Calculated properties

Formula & Space group & Case & observed & Theory & Remark & Work function φ [eV] \\
\hline
NbVO$_{4}$(100) slab & Imm2 & 8.0 Å thick film & - & DFT-PBEsol & - & 4.27 \\
VTa$_{2}$C$_{3}$(001) slab & Immm & 9.2 Å thick film & - & DFT-PBE & - & 4.01 \\
La & - & thin (0001)-oriented layer, ~12 Å thick & - & DFT (LDA) & - & 3.48 \\
CoI2 & - & sheet & - & optB86b-vdW & - & 5.59 \\
CoNi2Si6 & Immm & (001) surface, 17.0 Å film & - & DFT (LDA) & - & 4.90 \\
TiGeSi & Fdd2 & (100) surface, 4.9 Å film & - & DFT-PBE & - & 4.67 \\
PdPtFe$_{2}$(110) slab & Pmmm & 6.5 Å thick film & - & DFT-PBE & - & 4.88 \\
Sn$_{2}$Au(111) slab & Fm$\bar{3}$m & 3.8 Å thick film & - & DFT (LDA) & - & 4.43 \\
Al$_{3}$Ni(010) slab & C2/m & 6.9 Å thick film & - & DFT-r2SCAN & - & 4.26 \\
CoMo$_{2}$S$_{4}$(100) slab & C2/m & 11.3 Å thick film & - & DFT-PBEsol & - & 3.92 \\
NiPdSi$_{2}$(001) slab & P2$_{1}$/m & 11.7 Å thick film & - & DFT-PBE & - & 4.54 \\
Ag$_{3}$Ge(11$\bar{2}$0) slab & P$\bar{6}$m2 & 4.3 Å thick film & - & DFT (LDA) & - & 4.89 \\
VTaC$_{2}$(110) slab & P4/mmm & 8.6 Å thick film & - & DFT-r2SCAN & - & 3.77 \\
BiBa$_{2}$Sb$_{2}$(001) slab & Immm & 5.0 Å thick film & - & DFT-PBE & - & 1.66 \\
Mo$_{2}$W(001) slab & Fmmm & 13.3 Å thick film & - & DFT-PBEsol & - & 4.65 \\
Mo(111) slab & - & 6.3 Å thick film & work function = 4.3 eV (single crystal, (111) face, thermionic emission) & DFT-r2SCAN & - & 3.91 \\
orthorhombic NiGe(010) slab & - & 7.0 Å thick film & - & DFT-PBE & - & 4.55 \\
MoWTe$_{4}$ & Pmn2$_{1}$ & 2D form, 3L & - & revPBE & doubtful & 4.37 \\
IrRuSi$_{4}$(11$\bar{2}$0) slab & R$\bar{3}$m & 3.8 Å thick film & - & DFT-PBEsol & - & 4.81 \\
2H-Ag(11$\bar{2}$0) slab & - & 8.6 Å thick film & Ag (phase not stated): work function = 4.26 eV (polycrystal, not well substantiated, photoelectric) & DFT-PBE & - & 4.20 \\
Ni$_{2}$GeSi(100) slab & P2$_{1}$ & 9.2 Å thick film & - & DFT-PBEsol & - & 4.66 \\
W$_{3}$Ta(110) slab & Fm$\bar{3}$m & 9.0 Å thick film & - & DFT-PBEsol & - & 4.80 \\
ZrSiC2 & P3m1 & (11-20) surface, 5.0 Å film & - & DFT-PBEsol & - & 3.57 \\
TiHfC$_{2}$(110) slab & P4/mmm & 11.2 Å thick film & - & DFT-PBE & - & 4.24 \\